Bi₂Ni(110) (Pa3̄, #205), t_film = 9.2 Å | r2SCAN | surface energy per unit area 0.5 J/m2
ScAsTe(100) (P4/nmm, #129), t_film = 7.8 Å | PET-MAD-S 1.6 (machine-learned potential) | surface energy per unit area 0.7 J/m2
Zn₄LaMg₂(100) (I4/mmm, #139), t_film = 6.9 Å | SevenNet-l3i5 (machine-learned potential) | surface energy per unit area 0.7 J/m2
NiIr₃(100) (I4/mmm, #139), t_film = 9.4 Å | r2SCAN | surface energy per unit area 3.0 J/m2